1. LaY2Cu3O6 in C2/m: SOGGA (remark: doubtful: it includes the strain energy of another functional's geometry) mixing energy relative to YCuO$_{2}$ and LaCuO$_{2}$ in the R$\bar{3}$m structure 8.178 meV/atom